[rev-vdW-DF2] the CsCl-type RuAl(110) / one sheet of h-BN / CsCl-type RuAl(110) junction, listed from the bottom up, matched at 5:12:5 surface cells, strained by up to 1.4%, each crystal's close-packed rows turned from the last one's by 5° then 5°, taking the sheet's zigzag rows (remark: the same calculation in r2SCAN missed its lab check; an idealized interface; a layer is distorted or partly rebuilt): work of adhesion (between the lower RuAl and the h-BN) = 0.78 J/m²